Formula  Space group  System  Method  Remark  Result
α-quartz silicon dioxide  P3_221  Ag in an interstitial position, charge +2, spin 1/2, about C2 symmetry, nucleus: Si with 4 O at 1.57 to 1.69 Å, 2.88 Å from the atom with the most spin, mean of 2 alike  HSE06  -  net spin on the atom (in its Voronoi cell) -0.002 electrons; net s spin on the atom (in its PAW sphere) -0.001 electrons; net p spin on the atom (in its PAW sphere) -0.001 electrons; net d spin on the atom (in its PAW sphere) -0.001 electrons
elemental silicon (Si)  -  Ni at a substitutional site, charge -2, spin 1, about C3v symmetry, nucleus: Si with 4 Si at 2.33 to 2.36 Å, 3.75 Å from the atom with the most spin, mean of 3 alike  DD-PBE0 on HSE06 geometries  -  net spin on the atom (in its Voronoi cell) 0.021 electrons
ferroelectric orthorhombic hafnium dioxide  -  C incorporated on the O sublattice, charge -1, spin 1/2, on the O site with 4 Hf at a mean 2.18 Å, about C1 symmetry, nucleus: Hf with 6 O at 2.05 to 2.26 Å and 1 C at 2.13 Å, 2.13 Å from the atom with the most spin  PBEsol on HSE06 geometries  the electron may be partly the host's own  net spin on the atom (in its Voronoi cell) 0.007 electrons
4H-carborundum  -  Cl incorporated on the C sublattice, 4H polytype, charge 0, spin 1/2, on the hexagonal site of C, about Cs symmetry, nucleus: Si with 4 C at 1.88 to 1.91 Å and 1 Si at 2.64 Å, 2.64 Å from the atom with the most spin, mean of 2 alike  r²SCAN on HSE06 geometries  -  net spin on the atom (in its Voronoi cell) 0.055 electrons